r²SCAN with a full core hole predicts that an O atom (neighbours Ga at 1.86 Å (which has 4 O), Ga at 1.94 Å (3 O), Zn at 1.94 Å (4 O); 3.08 Å from the defect) at an O vacancy (charge 0; the missing O was bonded to 1 Ga and 2 Zn; nearest metals Ga at 1.4 Å, Zn at 1.6 Å, Zn at 2.2 Å, Ga at 3.1 Å and Ga at 3.5 Å) in amorphous Ga-Zn oxide (Ga:Zn = 1:1) (1 eV broadening, energy scale calibrated to ZnO's measured peak) (remark: not checked against measurements; a learned potential made the glass) has a peak cross-section of the O K-edge absorption (1st of 2 peaks) of 1.03 Mb and a peak cross-section of the O K-edge absorption (2nd of 2 peaks) of 0.90 Mb. r²SCAN with a full core hole predicts that the mean spectrum of 8 random O atoms in amorphous multicomponent oxide with In, Ga and Zn cations in a mole ratio of 1:4:1 (undefected host, quenched structure no. 8, broadening width 1 eV, energies corrected to reproduce the experimental peak in ZnO) (remark: not checked against measurements; a learned potential made the glass) has a peak cross-section of the O K-edge absorption (1st of 2 peaks) of 1.06 Mb and a peak cross-section of the O K-edge absorption (2nd of 2 peaks) of 0.91 Mb. r²SCAN with half a core hole predicts that an O atom (neighbours Zn at 1.96 Å (which has 4 O), Zn at 2.09 Å (4 O), In at 2.11 Å (5 O), In at 2.30 Å (5 O)) in low-density amorphous InGaZnO₄ (5.53 g/cm³) (undefected host, quenched structure no. 7, broadening width 1 eV, energies corrected to reproduce the experimental peak in ZnO) (remark: not checked against measurements; a learned potential made the glass) has a peak cross-section of the O K-edge absorption (1st of 2 peaks) of 1.10 Mb and a peak cross-section of the O K-edge absorption (2nd of 2 peaks) of 1.21 Mb. LAK with a full core hole on r²SCAN geometries predicts that an O atom (neighbours Ga at 1.82 Å (which has 4 O), Ga at 1.90 Å (4 O), In at 2.14 Å (5 O)) in a-InGaO (In:Ga = 1:5) (undefected host, quenched structure no. 8, broadening width 1 eV, energies corrected to reproduce the experimental peak in ZnO) (remark: not checked against measurements; a learned potential made the glass) has a peak cross-section of the O K-edge absorption (1st of 4 peaks) of 0.94 Mb, a peak cross-section of the O K-edge absorption (2nd of 4 peaks) of 1.19 Mb, a peak cross-section of the O K-edge absorption (3rd of 4 peaks) of 0.57 Mb and a peak cross-section of the O K-edge absorption (4th of 4 peaks) of 0.36 Mb.